Task: estimate the GFN1-xTB (tight binding) result for ordered In0.25Ga0.25Al0.5P [Pm] (Pm ordering, 46% unlike pairs).
Answer: energy measured from that of the Pm ordering with an unlike-pair fraction of 62% 0.447 meV atom⁻¹